DFT results

crystal & space group & theory & result \\
\hline
triclinic Al$_2$Ga$_8$Mg & P$\bar{1}$ & r²SCAN & imaginary part of the interband dielectric function at 0.5 eV 326; imaginary part of the interband dielectric function at 0.75 eV 186; imaginary part of the interband dielectric function at 1 eV 111; imaginary part of the interband dielectric function at 1.25 eV 67; imaginary part of the interband dielectric function at 1.5 eV 41; imaginary part of the interband dielectric function at 2 eV 23 \\
orthorhombic AlBa$_8$In$_2$ & Immm & r²SCAN & volume per atom 44.1 Å³/atom \\
triclinic Ba$_2$Ir$_7$O$_{18}$ & P$\bar{1}$ & r²SCAN & total DOS at the Fermi energy calculated with SOC 0.45 per eV per atom \\
trigonal BaO$_6$PtRh & P312 & r²SCAN & absolute local spin moment on Pt including SOC 0.25 μ_B; absolute local spin moment on Rh including SOC 0.86 μ_B; absolute local spin moment on O including SOC 0.20 μ_B \\
orthorhombic BaSbTe$_3$ & P2$_1$2$_1$2$_1$ & r²SCAN+rVV10 shifted to the HSE06 gap & n$_∞$ 4.26; ε$_{inf}$ 18.1; n(589 nm) 3.75; optical birefringence (λ → ∞) 1.191; 589 nm birefringence 0.416; direct absorption onset at α = 1 μm⁻¹ 0.98 eV \\
Sr3CaNi & Pm-3m & r²SCAN & shortest Sr–Ni bond length 2.97 Å; shortest Sr–Ca bond length 4.20 Å \\
monoclinic SbSeSn$_4$Te$_2$ & P2/m & r²SCAN+rVV10 & V$_{zz}$ at the Sb nucleus 3.27 ×10²¹ V/m²; EFG asymmetry parameter η at the Sb site 0.29; Sb quadrupolar coupling constant C$_Q$ (absolute value) 43.0 MHz; frequency of the uppermost Sb NQR line 12.7 MHz; V$_{zz}$ at the Se nucleus 1.79 ×10²¹ V/m²; EFG asymmetry parameter η at the Se site 0.56 \\
cubic IK$_2$LuO$_6$ & Fm$\bar{3}$m & r²SCAN & calculated E$_g$^dir 2.86 eV; calculated E$_{gap}$ with SO coupling 2.87 eV \\